Q: What does r2SCAN give for La2RhSn4 (110) in #38 (film thickness 8.1 Å)?
A: The work function is 3.56 eV.

Task: estimate the PBEsol result for the (100) surface of AuAg2SiSe4 in I-42m (8.7 Å film).
Answer: work function 5.72 eV

Q: What does LDA give for TaRuCu2 (100) in #139 (film thickness 9.1 Å)?
A: The work function is 4.81 eV.

Task: estimate the r2SCAN result for TiNiGa (10-10) in #189 (film thickness 11.6 Å).
Answer: work function 4.25 eV

Q: What does r2SCAN give for V2Mo13 (010) in #2 (film thickness 12.7 Å)?
A: The work function is 4.04 eV.

Q: What does HSE06 give for AuAgSn2 (001) in #11 (film thickness 14.1 Å)?
A: The work function is 4.14 eV.

Q: What does vdW-DF-cx give for VW2Cr3 (110) in #123 (film thickness 4.2 Å)?
A: The work function is 4.51 eV.

Q: What does LDA give for the (110) surface of VNi2Zn in P4/mmm (5.4 Å film)?
A: The work function is 4.80 eV.

Task: estimate the r2SCAN+rVV10 result for FeRh5Ga4 (110) in #123 (film thickness 6.3 Å).
Answer: work function 4.91 eV

Q: What does PBEsol give for Cr2B (101) in #140 (film thickness 11.4 Å)?
A: The work function is 4.36 eV.
In the lab, Cr2B (phase not stated) shows a work function of 2.58 eV (298 K).

Q: What does PBEsol give for Sr2CuO2ClI (100) in #107 (film thickness 9.9 Å)?
A: The work function is 4.38 eV.

Task: estimate the PBEsol result for SrPtIn (10-10) in #189 (film thickness 6.6 Å).
Answer: work function 2.71 eV